Computed values

hydroxylated monoclinic ZrO2(-111), with 4.5 bridging OH per nm², ordered monolayer of the silanetriol C8H20O3Si (O-H* + R-Si(OH)3 → O-Si(OH)2R* + H2O, R = octyl), 4.51 molecules per nm², 2 per cell / rev-vdW-DF2 (remark: the silanes aren't cross-linked; includes a rearrangement of the surface) / number of gauche dihedrals in the tail chains 0 per cell / average number of bonds to the surface 2 per molecule / bond length ⟨r(Si_mol–O_surf)⟩ 1.64 Å / bond length ⟨r(O_mol–Zr_surf)⟩ 2.40 Å
uncoated RuO2(110) substrate, ordered monolayer of the alcohol C8H18O (R-OH → RO* + H*, R = octyl, H* on a surface anion), 5.1 molecules per nm², 2 per cell / rev-vdW-DF2 (remark: r2SCAN+rVV10's magnetism here may be an artefact; protons moved, so the layer isn't quite the equation's product; without spin, though the layer may be magnetic) / number of gauche dihedrals in the tail chains 0 per cell / average number of bonds to the surface 1 per molecule / bond length ⟨r(O_mol–Ru_surf)⟩ 2.09 Å
pristine Al(111), ordered monolayer of the alkyne C12H5F17 (R-C≡CH → RCC* + ½ H2, R = 1H,1H,2H,2H-perfluorodecyl), 2.9 molecules per nm², 1 per cell / rev-vdW-DF2 / number of gauche dihedrals in the tail chains 0 per cell / average number of bonds to the surface 2 per molecule / bond length ⟨r(C_mol–Al_surf)⟩ 2.15 Å
pristine Ni(111), ordered monolayer of the carboxylic acid C12H24O3 (R-COOH → RCOO* + ½ H2, R = 11-hydroxyundecyl), 3.85 molecules per nm², 1 per cell / rev-vdW-DF2 / number of gauche dihedrals in the tail chains 0 per cell / average number of bonds to the surface 2 per molecule / bond length ⟨r(O_mol–Ni_surf)⟩ 1.94 Å
bare (1-102)-oriented α-Al2O3 substrate, ordered monolayer of the amine C8H19N (R-NH2 → RNH2*, R = octyl), 2.74 molecules per nm², 2 per cell / rev-vdW-DF2 / number of gauche dihedrals in the tail chains 0 per cell / average number of bonds to the surface 1 per molecule / bond length ⟨r(N_mol–Al_surf)⟩ 2.01 Å
pristine Mo(110), ordered monolayer of the phosphonic acid C11H26NO3P (R-PO(OH)2 → RPO3H* + ½ H2, R = 11-aminoundecyl), 4.77 molecules per nm², 1 per cell / rev-vdW-DF2 / number of gauche dihedrals in the tail chains 0 per cell / average number of bonds to the surface 3 per molecule / bond length ⟨r(O_mol–Mo_surf)⟩ 2.26 Å
clean wz-ZnO(10-10) surface, ordered monolayer of the phosphonic acid C10H6F17O3P (R-PO(OH)2 → RPO3H* + H*, R = 1H,1H,2H,2H-perfluorodecyl, H* on a surface anion), 1.99 molecules per nm², 1 per cell / rev-vdW-DF2 / number of gauche dihedrals in the tail chains 0 per cell / average number of bonds to the surface 2 per molecule / bond length ⟨r(O_mol–Zn_surf)⟩ 1.96 Å